| Compound | Space group | System | Functional | Result |
|---|---|---|---|---|
| HfZr3S6 | C2/m | C substituting for S (site 2 of 2), 1 in 18 | r2SCAN | a 6.276 Å; cell length b 10.82 Å; unit cell dimension c 6.302 Å; average bond length at the dopant site (4 nearest neighbors) 2.215 Å; per-atom volume change ΔV/V0 -0.731 % |
| β-MoGe2 | - | Na incorporated on the Ge sublattice (Na_Ge), substitution level 1/18 | r2SCAN | a 3.313 Å; unit cell dimension c 8.327 Å; average bond length at the dopant site (10 nearest neighbors) 2.799 Å; per-atom volume change ΔV/V0 1.293 % |